First-principles data

crystal; symmetry; method; interband ε_2 at 3 eV; interband ε_2 at 5 eV
Pd₄Cu₂Au₅; No. 12; r²SCAN; 11; 5.3